| crystal | symmetry | method | remark | E_f [eV atom⁻¹] | experiment |
|---|---|---|---|---|---|
| MoWSe2Te2 | No. 156 | DFT-r2SCAN | doubtful: it includes the strain energy of another functional's geometry | -0.42 | - |
| AlInSb2 | No. 156 | DFT-PBE | - | -0.12 | - |
| HfWN | P31m | SevenNet-0 (machine-learned potential) | - | -0.77 | - |
| ZrHfGe2O8 | No. 38 | DFT-r2SCAN | doubtful: it includes the strain energy of another functional's geometry | -2.57 | - |
| Si5C4Ge | No. 160 | rVV10 | - | -0.01 | - |
| Zn4SnSiO8 | I-4 | SevenNet-0 (machine-learned potential) | - | -1.72 | - |
| SnTiSr2O6 | No. 225 | DFT-PBE | doubtful: it includes the strain energy of another functional's geometry | -2.63 | - |
| hexagonal lutetium manganite | No. 185 | PBE+U | - | -3.12 | - |
| KLaHfScO6 | F-43m | vdW-DF-C09 | doubtful: it includes the strain energy of another functional's geometry | -3.25 | - |
| YAgOTe | P3m1 | MACE-MPA-0 (machine-learned potential) | doubtful: it relaxed to a cell whose proportions differ from the given one's by over 8% | -1.43 | - |
| VInP2Br2 | No. 187 | vdW-DF2 | doubtful: it includes the strain energy of another functional's geometry | -0.55 | - |
| nickel monoselenide | No. 129 | DFT-r2SCAN | doubtful: it includes the strain energy of another functional's geometry | -0.22 | NiSe (phase not stated): formation enthalpy -14.1 kcal/mol, or -0.306 eV/atom (298 K) |